First-principles data

| Crystal | Symmetry | System | Functional | Electronic density of states near the Fermi level (within about 0.4 eV) [states/eV per atom] |
|---|---|---|---|---|
| Ba3Sr3Ca | P63/m | Na substitutional on Ca (Na_{Ca}), Na doping level: 16.7% | GGA-PBEsol | 1.481 |